Simulation summary

Cr3Ta4 (#191) | GGA-PBEsol | electronic density of states near the Fermi level (within about 0.4 eV) 0.846 states/eV per atom
IrAl3 (P63/mmc), Ga substituting for Al (11-fold site), 16.7% Ga | HSE06 | electronic density of states near the Fermi level (within about 0.4 eV) 0.188 states/eV per atom